First-principles data

## GeBiSbSe4, isolated sheet
HSE results
calculated minimum direct energy gap: 0.738 eV

## mercury iodide (HgI) (space group I4/mmm, #139), -3% biaxial strain parallel to (001)
GW (G0W0@r2SCAN) results
calculated minimum direct energy gap: 2.982 eV

## PbH2S2 (space group P-3m1, #164)
rVV10 results
calculated minimum direct energy gap: 2.295 eV

## Pb3Mg3SSe5 (space group P3m1), +4.5% shear strain between [0001] and [1-100]
revPBE0 results
calculated minimum direct energy gap: 2.051 eV